Simulation summary

Compound & Symmetry & Case & Theory & Remark & Share of the ballistic conductance (on the undercoordinated atoms) [%] \\
\hline
TaC & Fm-3m & free-standing 0.61 nm diameter [111] nanowire, 20 atoms per repeat, as Ta10C10, 300 K, current along the wire, by projection on atomic spheres & DFT (r2SCAN) & magnetic here, unlike the bulk, perhaps spuriously & 92.0 \\